boron phosphide (space group P6<sub>3</sub>/mmc) | MACE-MPA-0 (machine-learned potential) (remark: doubtful: it includes the strain energy of another functional's geometry) | ΔE relative to the WZ phase: 366.1 meV per atom
rock-salt aluminum nitride | PBE+D3(BJ) (remark: doubtful: it includes the strain energy of another functional's geometry) | ΔE relative to the WZ phase: 107.1 meV per atom
cadmium sulfide (space group P6<sub>3</sub>/mmc) | DFT-PBE | ΔE relative to the WZ phase: 176.2 meV per atom
gallium nitride (space group P6<sub>3</sub>/mmc) | CHGNet 0.3.0 (machine-learned potential) | ΔE relative to the WZ phase: 447.6 meV per atom
indium nitride (space group F-43m) | MS2 (remark: doubtful: it includes the strain energy of another functional's geometry) | ΔE relative to the WZ phase: 12.29 meV per atom
ZnO (space group F-43m) | revPBE | ΔE relative to the WZ phase: 7.35 meV per atom
zinc-blende NbN (space group F-43m) | DFT-PBE (remark: doubtful: it includes the strain energy of another functional's geometry) | ΔE relative to the WZ phase: 40.34 meV per atom